Simulation summary

Calculations on MgO3Zn2 (space group Cmc21, #36) (-3% uniaxial strain parallel to [010]) with rigid-ion Morse (force field) yield a V/N of 11.7 Å³/atom.